When a neutral Fe-on-Hf antisite (8-fold site) in Hf4FeZn3 (P4/mmm) (32-atom cell) is calculated with PBEsol, the average nearest-neighbor outward relaxation at the defect site is -0.173 Å and the maximum host-atom displacement is 0.204 Å.
We ran PBEsol on a two-dimensional (2D) nanosheet of In₂GaV₃C₃Ge₃ and found that its formation energy from the elements is 0.29 eV/atom.
When substitutional O on the F site in barium magnesium fluoride Ba₂MgF₆ (#164) (1/18 substitution) is calculated with r²SCAN+rVV10, the net magnetic moment of the simulation cell (spin only) is 1 μ_B and the maximum atom-resolved spin moment is 0.847 μ_B.
When the bcc Fe (110) surface (11.8 Å thick) is calculated with PBEsol, the specific surface energy is 2.89 J/m2. Measurements on Fe (δ, Im-3m) find a mean surface energy of 1.91 J/m² (at melting point, in argon, zero creep).
When the Mg₂Zn₃S₄Te (112̄0) surface (#160) (7.9 Å thick) is calculated with HSE12+SOC, the calculated bandgap energy is 3.22 eV.
We ran HSEsol on the manganese vanadium boride MnVB₆ (#8) and found that its calculated bandgap energy is 0.00 eV.
When Sc4GaC2Bi (P-6m2) is calculated with r2SCAN, the a-axis length is 3.389 Å, the cell length c is 14.48 Å, the ρ is 5.560 g/cm³, the mean NN distance is 2.492 Å and the shortest interatomic distance d_min is 2.257 Å.
When a neutral Zn vacancy in Y4ZnN3 (P63/mmc) (48-atom cell) is calculated with PBEsol, the density of electronic states g(E) within roughly 0.4 eV on either side of the Fermi level is 0.435 states/eV per atom.
When Sb substituting for Ge in TiIrGe (P-6m2) (1 in 12) is calculated with r2SCAN, the density of electronic states g(E) within roughly 0.4 eV on either side of the Fermi level is 0.603 states/eV per atom.
When MgMnBi₂S₄Cl₂ (#12) is calculated with r²SCAN+rVV10 (remark: not the ground state), the hole effective mass (harmonic mean over directions) is 0.882 m₀ and the maximum atom-resolved spin moment is 4.472 μ_B.
When a neutral C interstitial in HfN (P63/mmc) (36-atom cell, N-rich) is calculated with PET-MAD-S 1.6 (machine-learned potential), the defect formation enthalpy ΔHf is 4.91 eV.
When a (112̄0)-oriented surface of cesium yttrium manganese bromide CsYMnBr₆ (#149) (10.5 Å thick) is calculated with MACE-MPA-0 (machine-learned potential), the specific surface energy is 0.16 J/m2.
We ran PBEsol+DMFT on a (001)-oriented surface of Fe₂Pd₇ intermetallic (#69) (11.6 Å thick) and found that its largest persistent d-electron local moment in the paramagnet is 3.125 μ_B and its highest instantaneous on-site magnetic moment of the d electrons is 3.208 μ_B.
We ran SevenNet-l3i5 (machine-learned potential) on Ti₃Mo₅ intermetallic (#12) and found that its bulk modulus is 198 GPa.
When MgCd₃HgSeTe₄ (#8) is calculated with PBEsol, the effective mass of electrons is 0.05 m₀.
We ran HSE06 on AgAlClBr₃ (#1) and found that its mean NN distance is 2.322 Å and its average distance between Al and its 4 nearest neighbours is 2.272 Å.
We ran HSE06 on substitutional Mg on the Ca site (6-fold site) in calcium palladium oxide Ca₄PdO₆ (#167) (1/16 substitution) (remark: doubtful: it includes the strain energy of another functional's geometry) and found that its substitution energy E_sub is 0.48 eV.
When a (110)-oriented surface of YHf₄Ru₅ intermetallic (#123) (4.6 Å thick) is calculated with PET-OMAD-S (machine-learned potential), the specific surface energy is 1.99 J/m2.
When a neutral Sb-on-In antisite in nickel indium tin antimonide Ni₆In₂SnSb (#187) (30-atom cell, μi = μi(pure element)) is calculated with AM05 (remark: doubtful: it includes the strain energy of another functional's geometry), the defect formation enthalpy ΔHf is -0.68 eV.
When substitutional Zn on the Li site in lithium barium antimonide LiBaSb (#194) (1/8 substitution) is calculated with PBEsol+D3(BJ) (remark: doubtful), the calculated widest gap in the density of states around EF is 0.241 eV.
When the tantalum tin selenide TaSnSe₄ (#12) is calculated with rVV10, the density of electronic states g(E) within roughly 0.2 eV on either side of the Fermi level is 0.408 states/eV per atom, the Voigt–Reuss–Hill shear modulus is 20.19 GPa, the VRH-averaged elastic modulus E is 50.94 GPa and the VRH Poisson's ratio is 0.262.
We ran r2SCAN on a neutral Mn vacancy in CrMnRuSb (F-43m) (32-atom cell) and found that its average nearest-neighbor outward relaxation at the defect site is -0.038 Å and its maximum host-atom displacement is 0.178 Å.
When a (110)-oriented surface of ZrW₄Mo₅ intermetallic (#123) (8.9 Å thick) is calculated with vdW-DF3-opt2, the E_vac − EF is 4.80 eV.
When Pd₃In₄ intermetallic (#12) is calculated with r2SCAN, the calculated bandgap energy is 0.00 eV.
When a (100)-oriented surface of ruthenium tungsten oxide RuWO₅ (#51) (5.8 Å thick) is calculated with mBEEF (remark: doubtful: it includes the strain energy of another functional's geometry), the specific surface energy is 0.96 J/m2.
When a neutral Se interstitial in Sr3SeTe2 (P-3m1) (24-atom cell, from the pure elements) is calculated with PBEsol, the defect formation enthalpy ΔHf is 1.18 eV.
When substitutional In on the Sb site in calcium palladium antimonide Ca₂Pd₆Sb₃ (#157) (1/9 substitution) is calculated with OFR2, the substitution energy E_sub is 0.69 eV.
We ran PBEsol on Mo2Ru5 (R-3m) (remark: without LO-TO splitting) and found that its highest phonon wavenumber at q = 0 (without LO–TO splitting) is 233 cm⁻¹.
When a (101̄0)-oriented surface of Mg₂Ga intermetallic (#189) (6.7 Å thick) is calculated with LDA (remark: doubtful), the density of electronic states g(E) within roughly 0.2 eV on either side of the Fermi level is 0.342 states/eV per atom.
When substitutional Ta on the Fe site (12-fold site) in iron aluminum silicide Fe₃Al₂Si₃ (#2) (1/12 substitution) is calculated with AM05 (remark: doubtful: it includes the strain energy of another functional's geometry), the substitution energy E_sub is 3.49 eV.
When a (010)-oriented surface of zinc tin arsenide Zn₂SnAs₃ (#9) (18.3 Å thick) is calculated with HISS, the E_vac − EF is 5.81 eV.
We ran HISS on a (100)-oriented surface of RbMgBi intermetallic (#129) (9.9 Å thick) and found that its calculated bandgap energy is 1.09 eV.